[LAK on r²SCAN geometries] Si:In (Fd-3m, [In] = 3.9×10²⁰ cm⁻³, 0.781% of Si sites), regularly spaced neutral dopants, constrained to the pristine r2SCAN cell, no SO coupling (remark: not checked against measurements): Fermi level depth below the valence band maximum (undoped host, rigid-band approximation, same hole concentration) = 0.163 eV, DOS at the Fermi level in the rigid-band approximation (undoped host, same hole density) = 3.7e+21 per eV per cm³
[TASK on r²SCAN+rVV10 geometries] 2H-MoSe2 (space group P63/mmc) with Sb replacing 1% of the Se atoms (3.2×10²⁰ cm⁻³), bulk layered material, ordered neutral dopants, lattice constants fixed at pristine r2SCAN+rVV10 values, SOC neglected (remark: not checked against measurements): valence band maximum relative to the Fermi level = 0.169 eV, conduction band minimum relative to the Fermi level = 1.359 eV
[DFT-r2SCAN] SiGe (F-43m) with Zn replacing 3.12% of the Ge atoms (7.3×10²⁰ cm⁻³), neutral dopants arranged periodically in an ordered alloy, fixed undoped r2SCAN cell, without spin-orbit interaction (remark: not checked against measurements): Fermi level depth below the valence band maximum (undoped host, rigid-band approximation, same hole concentration) = 0.451 eV, DOS at the Fermi level in the rigid-band approximation (undoped host, same hole density) = 5.5e+21 per eV per cm³
[LAK on r²SCAN+rVV10 geometries] 2H-MoS2 (space group P63/mmc) with N replacing 2.08% of the S atoms (7.7×10²⁰ cm⁻³), bulk layered material, ordered neutral dopants, lattice constants fixed at pristine r2SCAN+rVV10 values, SOC neglected (remark: not checked against measurements): valence band maximum relative to the Fermi level = 0.314 eV, conduction band minimum relative to the Fermi level = 1.287 eV
[LAK on r²SCAN geometries] GaAlAs2:Mg (P-4m2, 12.5% of Ga sites, [Mg] = 1.4×10²¹ cm⁻³), neutral dopants arranged periodically in an ordered alloy, fixed undoped r2SCAN cell, without spin-orbit interaction (remark: not checked against measurements): valence band maximum relative to the Fermi level = 0.247 eV, conduction band minimum relative to the Fermi level = 2.177 eV
[HSE06 on r²SCAN geometries] InSb (F-43m) with Zn on 6.25% of the In sites (9.0×10²⁰ cm⁻³), periodic array of neutral dopants, at the undoped r2SCAN+rVV10 lattice, no spin-orbit coupling (remark: not checked against measurements): valence band maximum relative to the Fermi level = 0.310 eV, conduction band minimum relative to the Fermi level = 0.616 eV
[HSE06 on r²SCAN geometries] InAlP2 (P-4m2) with Cd on 6.25% of the In sites (6.8×10²⁰ cm⁻³), ordered alloy, periodic array of neutral dopants, at the undoped r2SCAN lattice, no spin-orbit coupling (remark: not checked against measurements): distance of EF below the VB edge (undoped host, equal number of holes, jellium countercharge) = 0.233 eV